Simulation summary

With LDA, we obtain for Na2TlPSe4 (space group I-42m, No. 121) (at 2 GPa) an average volume per atom of 24.1 Å3/atom.
With PBEsol, we obtain for Ba3SrHf2SeS7 (space group P1, No. 1) an average volume per atom of 29.6 Å3/atom.
Calculations on CsHI2 (space group I4/mcm, No. 140) with HSE06 yield an average volume per atom of 44.0 Å3/atom.
With r2SCAN, we obtain for Cd3IrAu2 (space group P4/mmm, No. 123) an average volume per atom of 17.9 Å3/atom.
Calculations on Ge3N2 (space group R-3m) with r2SCAN yield an average volume per atom of 13.1 Å3/atom.
Calculations on Au2SiTe3 (space group Cmc21, No. 36) with HSE06+D3 yield an average volume per atom of 31.4 Å3/atom.
Calculations on Ba6MgZnSe8 (space group R32, No. 155) with LDA yield an average volume per atom of 30.9 Å3/atom.
Calculations on Sr6Te3S2Se (space group C2) with r2SCAN yield an average volume per atom of 33.1 Å3/atom.